First-principles data

Within SevenNet-0+D3(BJ) (machine-learned potential), MgGeP2O8 (space group C2/m) (+1% uniaxial strain along [001]) is found to have an E_strain of 0.362 meV atom⁻¹ and a tension-positive uniaxial stress of 1.088 GPa.
Within WC, orthorhombic Sc2ZrS4 (space group #65) is found to have a DOS near E_F (about ±0.2 eV) of 0.440 states/eV per atom.
Within BLYP, tetragonal CaYIr2 (space group #123) (remark: doubtful: it includes the strain energy of another functional's geometry) is found to have a formation energy of -0.7 eV atom⁻¹.
orthorhombic Cs3Au2I (space group #71) (with the lattice vectors of Cs3Au2Br) was studied in HSE06, where its mean nearest-neighbor separation equals 3.666 angstrom and its average I-site bond length (6 nearest neighbors) equals 3.774 angstrom.